TASK on r2SCAN geometries predicts that MgZnO2 (Pmc21) with Mo on 12.5% of the Zn sites (2.6×10²¹ cm⁻³) (ordered alloy, periodic array of neutral dopants, at the undoped r2SCAN lattice, site symmetry m, no spin-orbit coupling) (remark: not checked against measurements; the host is distorted throughout the cell; another form is close in energy, and other methods may prefer it; one dopant per cell can't show mixed charge states) has a number of free carriers per dopant in the host's bands of 0.00. r²SCAN gives an O atom (bonded to 2 In, 1 Ga and 1 Zn; 3.55 Å from the defect) at an O vacancy with one H 2.2 Å away (charge -1; as H on metal; the missing O was bonded to 2 In and 2 Ga; the metals nearest to the vacant site are In at 1.5 Å, Zn at 1.7 Å, In at 2.3 Å, Ga at 2.8 Å and Ga at 3.7 Å) in In-Ga-Zn oxide (amorphous, 4:2:3 metal atomic ratio) (remark: not checked against measurements; a learned potential made the glass; metals trap two of the electrons, and in HSE06 such forms are almost never as stable as charge +1; without the cell's charged background, about 0.2 eV higher per unit of positive charge; with the core hole its sign may differ) an initial-state O 1s binding-energy shift (relative to its element's mean in the defect-free film) of 0.00 eV and an initial-state O 1s binding-energy shift (relative to the same atom without the defect) of -0.11 eV. r2SCAN on r2SCAN+rVV10 geometries predicts that the adsorbed product of the step Ni(CO)4 → Ni(CO)3* + CO* on adsorbate-free Al (111) facet (at a coverage of 0.91/nm²) (remark: the product may have lower forms) has a work function with the adsorbate of 4.43 eV. r2SCAN ΔSCF on r2SCAN+rVV10 geometries gives a Cl atom (in Cl2Zr; bonded to Zr, and to Si of the surface) of reacted ZrCl4 (split into Cl2Zr (on N and Si) and 2 × Cl (on Si)) on clean β-Si₃N₄(101̄0) surface (at a coverage of 0.76/nm²) (remark: its lab check passed, but had no case like this; other products may be lower) a core-level Cl 2p3/2 binding energy (from the vacuum level of the adsorbate-free surface, calibrated to one measured line) of 206.54 eV. DD-r2SCAN predicts that Rh_Hf in ordered Hf₀.₅Zr₀.₅O₂ (space group Pc) (net magnetization 1 μB (q = -4), 0 μB (q = -5), metastable geometry for q = -4) (remark: it has rearranged away from the named sites; one charge is never the lowest (negative U); such barriers missed their lab check, and real ones can be far lower) has a classical capture barrier from the configuration-coordinate curves (electron capture at charge -4) of 0.00 eV and a Marcus capture barrier (electron capture at charge -4) of 0.00 eV. DD-PBE0 on r2SCAN geometries gives amorphous In₂O₃ with one added Ag atom (charge state +2, E_F at midgap, averaged over the lowest-energy site of each cell) (remark: not checked against measurements; a learned potential made the glass) a solution energy (against a free Ag atom) of -2.15 eV. harmonic transition-state theory on optB88-vdW//rev-vdW-DF2 predicts that the reaction Hf(cyclo[C(CH2)CHCHCHCH])(CH3O)(MeCp)(CH3)* → Hf(CH3O)(MeCp)(CH3)* + cyclo[C(CH2)CHCHCHCH]* on Hf/N-terminated HfN(100) (remark: the same calculation in rev-vdW-DF2 missed its lab check on barriers; the saddle has no imaginary mode on a rigid slab) has a log10 of the backward rate constant in s⁻¹ (300 °C, per site at unit coverages) of 6.5. optB88-vdW//rev-vdW-DF2 predicts that the reaction CH3CHNCH3* → CH3CNCH3* + H* on Ni/Si-terminated NiSi(010) (axes b < a < c) (remark: not checked against measurements) has a reaction energy (each species adsorbed separately) of -0.02 eV. harmonic transition-state theory on r2SCAN+rVV10//rev-vdW-DF2 predicts that the bond-breaking step CHNH₂* → NH₂* + CH* on the Al/Cu-terminated (101) slab of θ-CuAl₂ (remark: the same calculation in rev-vdW-DF2 missed its lab check on barriers) has a log10 of the forward rate constant in s⁻¹ (200 °C) of 4.3, a log10 of the forward rate constant in s⁻¹ (300 °C) of 6.0, a log10 of the forward rate constant in s⁻¹ (400 °C) of 7.2 and a log10 of the backward rate constant in s⁻¹ (300 °C, per site at unit coverages) of -2.5. rev-vdW-DF2 gives the TS geometry for migration of atomic oxygen into the Ti₅Si₃(0001) surface terminated by both Si and Ti (end states: most stable surface site and most stable subsurface site down to 2.15 Å, moving atom: the most weakly adsorbed of 2 O per cell (4.2 nm⁻²), others remain adsorbed) (remark: the saddle leads to a state with another adatom moved) a height of O above the clean surface's top atoms of -0.02 Å, a distance from O to the nearest Ti of 1.80 Å, a distance from O to the nearest other O of the layer of 2.41 Å and a Bader charge of O of -1.21 e. ωB97M-V//r2SCAN+rVV10 predicts that EtOH adsorbed on Ge(111), with one H on each top Ge atom (0.80 intact molecules per nm²) (remark: not checked against measurements) has an adsorption energy (negative if bound) of -0.26 eV. r²SCAN predicts that Be-doped wurtzite ZnO with Be on 25% of cation sites ((0001) film, biaxial strain ε = -2%, one Zn₃₆Be₁₂O₄₈ quasirandom cell, lowest-lying unconstrained +P to −P path found, 48 f.u.) (remark: not checked against measurements) has a switching barrier of 49.3 meV per formula unit.